DFT results

monoclinic LiHgBr3 (space group C2/m, monoclinic), under biaxial strain of -0.5% in the (001) plane | HSE06+D3(BJ) | lowest zone-center optical phonon frequency (negative if imaginary): 15.84 cm⁻¹
trigonal W5TaN6 (space group P3m1, trigonal) | PET-OMat-S (machine-learned potential) | lowest zone-center optical phonon frequency (negative if imaginary): 31.32 cm⁻¹
tetragonal TiSn2 (space group I4/mcm, tetragonal) | PET-MAD-S 1.6 (machine-learned potential) (remark: doubtful) | lowest zone-center optical phonon frequency (negative if imaginary): 51.96 cm⁻¹
trigonal GeSi10C (space group P3m1, trigonal), under biaxial strain of -3% in the (0001) plane | r2SCAN meta-GGA | lowest zone-center optical phonon frequency (negative if imaginary): 69.06 cm⁻¹
tetragonal Ti4Pt4In2BiSb (space group I-4, tetragonal), uniaxial [110] strain of +4.5% | DFT (PBEsol) | lowest zone-center optical phonon frequency (negative if imaginary): 66.79 cm⁻¹
Sc2Si (space group P63/mmc) | HSE06 hybrid DFT | lowest zone-center optical phonon frequency (negative if imaginary): 151.9 cm⁻¹
orthorhombic Ti3VCN (space group Imm2, orthorhombic) | DFT (PBEsol) | lowest zone-center optical phonon frequency (negative if imaginary): 209.4 cm⁻¹
tetragonal Ni5Ag (space group P4/mmm, tetragonal), in the Pd5Ag lattice | PET-OMat-S (machine-learned potential) (remark: doubtful: a control may not isolate what it is meant to, or may not be quite as described) | lowest zone-center optical phonon frequency (negative if imaginary): -64.66 cm⁻¹
Nb5Mo (space group Cmmm) | MACE-MPA-0 (machine-learned potential) | lowest zone-center optical phonon frequency (negative if imaginary): 117.2 cm⁻¹
YbNi4Cd (space group F-43m), -3% biaxial strain in the (111) plane | SevenNet-0 (machine-learned potential) | lowest zone-center optical phonon frequency (negative if imaginary): 98.18 cm⁻¹
monoclinic K2PbTiTe4 (space group P2/m, monoclinic) | r2SCAN meta-GGA (remark: doubtful) | lowest zone-center optical phonon frequency (negative if imaginary): -61.23 cm⁻¹
orthorhombic InAl2P2Sb (space group Imm2, orthorhombic) | PET-OMat-S+D3(BJ) (machine-learned potential) | lowest zone-center optical phonon frequency (negative if imaginary): 58.40 cm⁻¹ | lattice thermal conductivity (κxx + κyy + κzz)/3 at 300 K: 12.95 W/m-K | mean phonon thermal conductivity κph at 300 K, excluding phonon-isotope scattering: 13.00 W/m-K
rhombohedral MgAl2HfO6 (space group R3, rhombohedral) | DFT (PBEsol) | lowest zone-center optical phonon frequency (negative if imaginary): 195.8 cm⁻¹ | average high-frequency dielectric constant: 3.808 | n∞ (orientational average): 1.951 | birefringence n∥ − n⊥ relative to the optic axis: -0.050
hexagonal CoTe (space group P63/mmc, hexagonal), in the CrTe lattice | r2SCAN meta-GGA | lowest zone-center optical phonon frequency (negative if imaginary): -85.64 cm⁻¹
SrMn2Bi2 (space group I4/mmm), at 0.5 GPa | r2SCAN meta-GGA | lowest zone-center optical phonon frequency (negative if imaginary): 58.38 cm⁻¹
orthorhombic TaNiB4 (space group Cmmm, orthorhombic) | DFT (PBEsol) | lowest zone-center optical phonon frequency (negative if imaginary): 50.27 cm⁻¹ | λ: 0.893 | electron MFP at 300 K: 2.521 nm
rhombohedral SrVF6 (space group R-3m, rhombohedral), in the BaVF6 lattice | HSE06 hybrid DFT | lowest zone-center optical phonon frequency (negative if imaginary): -637.2 cm⁻¹
rhombohedral Mg3CdTeS3 (space group R3m, rhombohedral), uniaxial [11-20] strain of +1% | r2SCAN meta-GGA | lowest zone-center optical phonon frequency (negative if imaginary): 64.63 cm⁻¹ | average high-frequency dielectric constant: 4.550 | n∞ (orientational average): 2.133
rhombohedral Cs4ZnSb2 (space group R-3m, rhombohedral), in the Fr4ZnSb2 lattice | PET-MAD-S 1.6 (machine-learned potential) | lowest zone-center optical phonon frequency (negative if imaginary): 26.26 cm⁻¹
orthorhombic Co4HfNbSi4 (space group Cmmm, orthorhombic), uniaxial [100] strain of +0.8% | MACE-MPA-0 (machine-learned potential) | lowest zone-center optical phonon frequency (negative if imaginary): 79.38 cm⁻¹
orthorhombic CaMgS2 (space group Cmcm, orthorhombic) | r2SCAN meta-GGA | lowest zone-center optical phonon frequency (negative if imaginary): -35.50 cm⁻¹
orthorhombic Hg3BeSe2Te2 (space group Pmm2, orthorhombic) | PET-OMat-S (machine-learned potential) | lowest zone-center optical phonon frequency (negative if imaginary): 17.59 cm⁻¹
anatase TiO2, uniaxial [100] strain of +0.75% | r2SCAN meta-GGA | lowest zone-center optical phonon frequency (negative if imaginary): 125.7 cm⁻¹ | average high-frequency dielectric constant: 6.020 | n∞ (orientational average): 2.454 [observed: unstrained TiO2 (anatase, I41/amd): electronic permittivity 6.25 (at 600 nm), refractive index 2.5612 (at 589.3 nm)]
monoclinic K2ThGeSeS3 (space group Pm, monoclinic) | r2SCAN meta-GGA | lowest zone-center optical phonon frequency (negative if imaginary): -110.8 cm⁻¹ | average high-frequency dielectric constant: 5.660 | n∞ (orientational average): 2.379